According to PET-OMat-S (machine-learned potential), CoCu in P4/mmm has a total-energy difference E − E(ordered R-3m) of 35.84 meV per atom. At the PBE+U level, Ruddlesden–Popper Gd2Na2O10Ti3 shows an average volume per atom of 12.4 Å³/atom. According to GGA-PBEsol, ZrWHfC3 in P3m1 has a crystal density of 11.69 g/cm^3, an average distance from each atom to its closest neighbor of 2.243 Å, an a-axis length of 3.202 Å, a c of 7.833 Å and a ⟨dNN⟩ (Hf site, 6-fold coordination) of 2.282 Å. At the vdW-DF-cx level, AuCu3-type In3Sc shows a c44 of 26.12 GPa, a polycrystalline Poisson's ratio ν (Hill average) of 0.317, a polycrystalline longitudinal sound velocity of 3.676 km s⁻¹, a S-wave velocity of the polycrystalline material of 1.905 km s⁻¹ and an elastic Debye temperature θD of 224.9 K. At the HSE level, a sheet of Bi4S3Te3 shows an electron affinity (EA) of 4.78 eV. At the HSE06@PBE level, ordered Sn0.5Si0.5O2 in P2 (-0.75% uniaxial strain parallel to [010]) shows a calculated Eg (direct) of 4.557 eV. At the PBE+U level, CsGeO4V in Pnma shows a maximum site-projected spin moment of 1.860 μ_B. According to PET-OMAD-S+D3(BJ) (machine-learned potential), GaSeTeTl in R3m has a lowest zone-centre optic mode frequency (negative when imaginary) of 35.90 cm^-1. According to WC, ordered Mg0.75Zn0.25O in P4/mmm has a compression modulus of 165 GPa. According to rSCAN, Sr2SnS4 in Ama2 (remark: doubtful: it includes the strain energy of another functional's geometry) has a formation energy per atom of -1.63 eV/atom. In the lab, B4Co4Dy (P42/nmc) shows a = 5.026, c = 7.014 Å (298 K). According to GGA-PBE, B4Co4Dy in P4_2/nmc has an a-axis length of 5.002 Å and a c of 6.972 Å. According to HSE, Cl6CsRbZr in F-43m has a calculated Eg (direct) of 5.043 eV. According to BKS (force field), alpha-quartz SiO2 in P3221 (+2% biaxial strain in the (0001) plane) has a total energy per atom referenced to zero strain of 2.889 meV per atom and a half-trace of the in-plane stress tensor (compression negative) of 1.765 GPa. According to GGA-PBE, Co2NiRh in Pmm2 has an average volume per atom of 11.9 Å³/atom. At the PET-OMat-S (machine-learned potential) level, Ba2O6TiZr in P4/mmm (P = 8 GPa) shows an average volume per atom of 13.5 Å³/atom. According to GGA-PBE, Nb2O8TiV in C2/m has an average volume per atom of 11.3 Å³/atom. At the GGA-PBEsol level, delafossite CuInO2 in R-3m (-0.5% biaxial strain in the (10-10) plane) shows a total energy per atom referenced to zero strain of 0.758 meV per atom and a half-trace of the in-plane stress tensor (compression negative) of -1.380 GPa. According to MACE-MPA-0 (machine-learned potential), AlCNi3 in Pm-3m (on the lattice of MgCNi3) has a lowest zone-centre optic mode frequency (negative when imaginary) of 45.67 cm^-1. According to GGA-PBE, Al2Ga2N3P in P3m1 has an electronic DOS in a window of about ±0.2 eV centered on the Fermi energy of 0.052 states/eV per atom. At the PBE+D3(BJ) level, HfSSe in R3m (+2% uniaxial strain parallel to [1-100]) shows a me* of 0.27 m_e. At the GGA-PBE level, ordered Ge0.5Si2.5N4 in Pm (-1.5% equibiaxial strain in (001)) shows a me* of 0.47 m_e. According to rev-vdW-DF2, As2Ge2STe4 in R3m (-1% equibiaxial strain in (0001)) has a total energy per atom referenced to zero strain of 1.616 meV per atom and a half-trace of the in-plane stress tensor (compression negative) of -0.955 GPa. According to r²SCAN, Nb2TiVS8 in Cm (remark: doubtful: it includes the strain energy of another functional's geometry) has a formation energy per atom of -1.00 eV/atom. At the DFT-LDA level, Pb2S2SeSn in Imm2 (-3% equibiaxial strain in (001)) shows an average volume per atom of 23.9 Å³/atom. According to SCAN, Ge3Si3VW2 in Cm (-4.5% equibiaxial strain in (001)) has an electronic DOS in a window of about ±0.2 eV centered on the Fermi energy of 0.281 states/eV per atom. At the GGA-PBEsol level, In2NP in Pmc21 (-1% uniaxial strain along [100]) shows a lowest zone-centre optic mode frequency (negative when imaginary) of 58.42 cm^-1. According to PET-OMat-S (machine-learned potential), B2C2CoSc3 in Imm2 has an isotropic shear modulus μ (Hill approximation) of 86.11 GPa and a modulus of elasticity (Hill average) of 217.8 GPa. According to PET-MAD-S 1.6 (machine-learned potential), AgAuCuIn in P3m1 has a c44 of 35.25 GPa, a polycrystalline Poisson's ratio ν (Hill average) of 0.402, a polycrystalline longitudinal sound velocity of 3.255 km s⁻¹, a S-wave velocity of the polycrystalline material of 1.319 km s⁻¹ and an elastic Debye temperature θD of 171.2 K. At the GGA-PBE level, FeMn2Te3 in R32 shows an a-axis length of 7.259 Å, a c of 16.62 Å, a crystal density of 7.203 g/cm^3, an average distance from each atom to its closest neighbor of 2.708 Å, a distance from iron to the closest atom in its first coordination shell of 2.626 Å and a first-shell Fe bond distance (max.) of 2.978 Å. At the GGA-PBE level, CdCoO2 in P4/mmm (remark: not the ground state) shows a crystal density of 7.093 g/cm^3, an average distance from each atom to its closest neighbor of 2.253 Å, an a-axis length of 3.187 Å, a c of 4.689 Å and a ⟨dNN⟩ (Co site, 6-fold coordination) of 2.284 Å. At the PW91 level, Hf3O9Pb2Sn in P4/mmm (remark: doubtful) shows a me* of 0.27 m_e. According to GGA-PBEsol, Pt3Sn2Zn3 in P-6m2 (+3% equibiaxial strain in (0001)) (remark: doubtful) has an electronic DOS in a window of about ±0.2 eV centered on the Fermi energy of 0.408 states/eV per atom.